Compound; Symmetry; Case; Method; Enthalpy of solution of O substituting for C [eV]; C-site substitutional solution enthalpy of O at solute saturation [eV]; Volume change per O atom substituting for C [Å^3]
Nb9Mo2C9; P-1; dilute O solute; r²SCAN; -2.35; 1.30; -1.3
Sc3TaC3; C2/m; dilute O dopant; r²SCAN+rVV10; -7.07; -0.06; -6.0
Sc2MgC; P63/mmc; dilute O dopant; r²SCAN; -6.35; 0.47; -8.1
VMoC; Pna21; dilute O dopant; r²SCAN; -2.00; 1.83; -0.5
ScZr3C3; Cm; dilute O dopant; r²SCAN+rVV10; -6.90; 0.11; -3.6
Sc3Hf2TiC4; P-3m1; dilute O dopant; r²SCAN; -7.67; -0.82; -6.6
WTc3C2; P63/mmc; dilute O solute; r²SCAN; -2.36; 0.75; -0.3
TiNb5C4; C2/m; dilute O dopant; r²SCAN; -4.33; 0.96; -1.5
LuScC; C2/m; dilute O dopant; r²SCAN; -6.37; 0.48; -8.4
Sc4Ta2C5; Cm; dilute O dopant; r²SCAN; -6.42; 0.39; -3.5
Sc3HfC2; P-3m1; dilute O dopant; r²SCAN; -8.78; -1.94; -5.5
Tm6Ta5C11; P2/m; dilute O dopant; r²SCAN; -5.86; 0.98; 0.9
Zr2Al4C5; R-3m; dilute O solute; r²SCAN; -6.28; -1.02; -4.4
KC2Sb; P21/m; dilute O solute; r²SCAN; 3.34; 6.42; -4.1
ScHf3C4; P2/m; dilute O dopant; r²SCAN; -5.78; 0.71; -4.0
Lu4Hf2C5; P-3m1; dilute O dopant; r²SCAN; -7.84; -1.23; -4.2
Mg3Ti13C8; Pm-3m; dilute O dopant; r²SCAN; -7.99; -1.78; -0.7
Zr3Al3C5; P63/mmc; dilute O dopant; r²SCAN; -4.20; 1.19; -1.3
TaMo2C3; P63/mmc; dilute O dopant; r²SCAN; -2.66; 1.20; 0.1
Hf2SiC; P63/mmc; dilute O solute; r²SCAN; -3.99; 1.62; -3.8
Sc4Hf8Ta4C15; P2/c; dilute O dopant; r²SCAN; -7.26; -0.52; -4.8
Sc3TiC2; P-3m1; dilute O dopant; r²SCAN; -7.01; -0.16; -7.4